Computed values

r2SCAN with HSE06 band edges predicts that As(i) in low quartz (O2Si) (remark: a lower state may be missing; the host's gap may be too narrow) has a (0/−) level relative to the valence band maximum of 5.65 eV, a (0/−) level's depth below the conduction band minimum of 2.14 eV, a (−/2−) level relative to the valence band maximum of 6.86 eV and a (−/2−) level's depth below the conduction band minimum of 0.94 eV.
HSE06 gives As(O) in monoclinic Ga2O3 (4i site, CN = 3 (Ga), mean d = 1.87 Å) (remark: the host's gap may be too narrow; not checked against measurements) a (+/−) level relative to the valence band maximum of 3.68 eV and a (+/−) level's depth below the conduction band minimum of 0.55 eV.
dielectric-dependent range-separated hybrid r2SCAN gives W on Se's site beside a vacancy of Se across the layer in free-standing monolayer 2H-WSe2 (remark: such values missed their lab check) a (0/−) level relative to the valence band maximum of 1.89 eV, a (0/−) level's depth below the conduction band minimum of 0.68 eV and a (0/-1) charge transition level relative to the vacuum level of -3.87 eV.
HSE06 predicts that Cl(C) in 3C-CSi [F-43m, no. 216] has a (3+/2+) level relative to the valence band maximum of 1.39 eV, a (3+/2+) level's depth below the conduction band minimum of 0.83 eV, a (2+/+) level relative to the valence band maximum of 1.73 eV and a (2+/+) level's depth below the conduction band minimum of 0.50 eV.
HSE06 predicts that Si(Pb) in tetragonal O3PbTi (remark: a lower state may be missing; the host's gap is unsure) has a (2+/+) level relative to the valence band maximum of 2.54 eV, a (2+/+) level's depth below the conduction band minimum of 0.60 eV, a (+/0) level relative to the valence band maximum of 2.84 eV and a (+/0) level's depth below the conduction band minimum of 0.30 eV.
r²SCAN predicts that Rh on Ga's site in wurtzite GaN [P63mc] (net spin 2 μB at charge 0 and 3 μB at charge -1) (remark: this method missed its lab check) has a (0/−) level relative to the valence band maximum of 1.65 eV and a (0/−) level's depth below the conduction band minimum of 0.72 eV.
rev-vdW-DF2 gives Al_Mo defect in a free-standing 2H-MoS2 monolayer (remark: such values missed their lab check) a (+/0) level relative to the valence band maximum of -0.07 eV, a (+/0) level's depth below the conduction band minimum of 1.80 eV, a (+1/0) charge transition level relative to the vacuum level of -6.23 eV, a (0/−) level relative to the valence band maximum of 0.94 eV, a (0/−) level's depth below the conduction band minimum of 0.79 eV and a (0/-1) charge transition level relative to the vacuum level of -5.22 eV.
r²SCAN predicts that Ir(i) in β-N4Si3 (ground-state structure at each charge state q) (remark: not checked against measurements) has a (+/0) level relative to the valence band maximum of 2.46 eV, a pressure coefficient of the (+1/0) transition level relative to the valence band maximum of 9 meV/GPa and a d[EC − ε(+1/0)]/dP of 6 meV/GPa.
DD-r2SCAN predicts that a B(Si)-Mn(i) pair in diamond cubic Si [Fd-3m, no. 227] (ground-state structure at each charge state q) has a (+/0) level relative to the valence band maximum of 0.65 eV, a pressure coefficient of the (+1/0) transition level relative to the valence band maximum of -22 meV/GPa and a d[EC − ε(+1/0)]/dP of 5 meV/GPa.
r2SCAN with HSE06 band edges gives W(i) in cubic BN [F-43m, no. 216] (remark: a lower state may be missing; not converged with the cell's size; spin-orbit coupling matters here, and is left out; less sure for a partly filled d or f shell; an unsure finite-size correction; the host's gap may be too narrow) a (3+/2+) level relative to the valence band maximum of 1.60 eV, a (3+/2+) level's depth below the conduction band minimum of 4.19 eV, a (2+/+) level relative to the valence band maximum of 2.07 eV and a (2+/+) level's depth below the conduction band minimum of 3.72 eV.
dielectric-dependent range-separated hybrid r2SCAN predicts that Y on Se's site in free-standing monolayer 2H-MoSe2 (remark: such values missed their lab check) has a (+/0) level relative to the valence band maximum of 0.79 eV, a (+/0) level's depth below the conduction band minimum of 1.65 eV, a (+1/0) charge transition level relative to the vacuum level of -5.20 eV, a (0/−) level relative to the valence band maximum of 1.73 eV, a (0/−) level's depth below the conduction band minimum of 0.70 eV and a (0/-1) charge transition level relative to the vacuum level of -4.25 eV.
r²SCAN predicts that Ti(Ga) in ZB AsGa (ground-state structure at each charge state q) (remark: one charge would lose its carrier to a band) has a (0/−) level relative to the valence band maximum of 0.99 eV, a pressure coefficient of the (0/-1) transition level relative to the valence band maximum of 8 meV/GPa and a d[EC − ε(0/-1)]/dP of 103 meV/GPa. Experiment gives AsGa (F-43m) a defect level above the valence band of 1.29 eV (for Ti, acceptor (-/0), substitutional on cation site).
HSE06 gives Re(Zr) in polar orthorhombic O2Zr (remark: spin-orbit coupling matters here, and is left out; less sure for a partly filled d or f shell; a charge may not be stable; the host's gap may be too narrow) a (3+/2+) level relative to the valence band maximum of 1.95 eV, a (3+/2+) level's depth below the conduction band minimum of 3.58 eV, a (2+/+) level relative to the valence band maximum of 1.97 eV and a (2+/+) level's depth below the conduction band minimum of 3.56 eV.
HSE06 gives B(O) in triclinic ordered Hf0.5Zr0.5O2 [P-1, no. 2] (ordered alloy, Wyckoff position 2i with 1 Hf, 2 Zr and 1 O neighbors at an average distance of 2.20 Å) (remark: an unsure finite-size correction; the host's gap may be too narrow) a (5+/3+) level relative to the valence band maximum of 3.21 eV and a (5+/3+) level's depth below the conduction band minimum of 2.24 eV.
HSE06 + a hydrogenic model with r2SCAN's band mass gives interstitial H in zinc-blende InAs [F-43m] (remark: spin-orbit coupling matters here, and is left out; this method missed its lab check) a (+/0) level relative to the valence band maximum of 0.43 eV and a (+/0) level's depth below the conduction band minimum of 0.00 eV.
r2SCAN+rVV10 on r2SCAN geometries gives one Cu interstitial in organosilicate glass (SiCOH) with one CH3 per Si (cell average, taking the minimum-energy configuration from each cell) (remark: not checked against measurements; the glass is a bond-switching model) a (+/−) level relative to the valence band maximum of 3.77 eV.
HSE06 gives W_Si defect in a free-standing WSi2N4 monolayer (remark: an unsure charge correction; such values missed their lab check) a (−/2−) level relative to the valence band maximum of 3.11 eV, a (−/2−) level's depth below the conduction band minimum of -0.47 eV and a (-1/-2) charge transition level relative to the vacuum level of -2.38 eV.
r2SCAN+rVV10 on r2SCAN geometries predicts that interstitial Zn in amorphous ZrO2 (cell average, taking the minimum-energy configuration from each cell) (remark: not checked against measurements; a learned potential made the glass; charge or spin leaves the guest in some cells; a charge between them is left out, as it didn't stay on the guest) has a (2+/0) level relative to the valence band maximum of 3.36 eV.
r²SCAN predicts that Au(i) in α-Al2O3 (net magnetization 0 μB (q = +1), 1 μB (q = 0), metastable geometry for q = 0) (remark: one charge is never the lowest (negative U); it has rearranged away from the named sites; this method missed its lab check) has a (+/0) level relative to the valence band maximum of 6.30 eV and a (+/0) level's depth below the conduction band minimum of 0.85 eV.
HSE06 gives F on O's site next to Ti on Hf's site in HfO2 [Pca21] (in its lowest form at each charge) (remark: its two charges lie on unlike sites or axes; not checked against measurements) a (+/0) level relative to the valence band maximum of 3.35 eV, a pressure coefficient of the (+1/0) transition level relative to the valence band maximum of 16 meV/GPa and a d[EC − ε(+1/0)]/dP of -7 meV/GPa.
dielectric-dependent range-separated hybrid r2SCAN predicts that H_S defect in a free-standing 2H-WS2 monolayer (remark: such values missed their lab check) has a (+/0) level relative to the valence band maximum of 1.02 eV, a (+/0) level's depth below the conduction band minimum of 1.91 eV, a (+1/0) charge transition level relative to the vacuum level of -5.41 eV, a (0/−) level relative to the valence band maximum of 2.13 eV, a (0/−) level's depth below the conduction band minimum of 0.80 eV and a (0/-1) charge transition level relative to the vacuum level of -4.30 eV.
HSE06 predicts that N_O in a-InGaZnO4 (cooling rate 3 K/ps) (nearest neighbors of the original O atom: Zn (1.96 Å), Ga (2.02 Å), In (2.19 Å), In (2.26 Å)) (remark: a learned potential made the glass; not checked against measurements, and a related check on crystals missed; one site in one model) has a (+/−) level relative to the valence band maximum of 1.55 eV.
r2SCAN with HSE06 band edges predicts that P(i) in cubic O3SrTi (remark: a lower state may be missing; a charge may not be stable; the host's gap is unsure) has a (3+/−) level relative to the valence band maximum of 3.21 eV and a (3+/−) level's depth below the conduction band minimum of 0.12 eV.
r2SCAN+rVV10 + spin-orbit coupling predicts that C_Sn in free-standing monolayer 1T-SnS2 (remark: such values missed their lab check) has a (0/−) level relative to the valence band maximum of 2.16 eV, a (0/−) level's depth below the conduction band minimum of -0.21 eV, a (0/-1) charge transition level relative to the vacuum level of -4.95 eV, a (−/2−) level relative to the valence band maximum of 2.57 eV, a (−/2−) level's depth below the conduction band minimum of -0.62 eV and a (-1/-2) charge transition level relative to the vacuum level of -4.54 eV.